First-principles data

C9H11FN2O5 (P21); r2SCAN+rVV10; electron effective mass: 6.10 electron masses
MoTl2SCl5 (I4mm); r2SCAN+U+rVV10; electron effective mass: 5.70 electron masses
VInCsBr6 (P312); r2SCAN+U+rVV10; electron effective mass: 1.00 electron masses
FeON (I4/mmm); r2SCAN; electron effective mass: 3.90 electron masses